B1 magnesia, cadmium on the magnesium site, charge +1, spin 1/2, about D2h symmetry, nucleus: Cd with 6 O at 2.14 to 2.22 Å, part of the defect, 2.14 Å from the atom with the most spin
functional: hybrid DFT (HSE06)
remark: the isotropic part lacks core polarization
isotropic ¹¹¹Cd hyperfine coupling a: 516 MHz
axial ¹¹¹Cd hyperfine coupling b (A∥ = a + 2b): 61.0 MHz

C (carbon) (Fd-3m, cubic), substitutional cadmium impurity, charge +1, spin 3/2, about Td symmetry, nucleus: Cd with 12 C at 1.92 to 2.58 Å, part of the defect, 1.92 Å from the atom with the most spin
functional: PBEsol on HSE06 geometries
remark: the isotropic part lacks core polarization
isotropic ¹¹¹Cd hyperfine coupling a: 199 MHz
axial ¹¹¹Cd hyperfine coupling b (A∥ = a + 2b): 0.00 MHz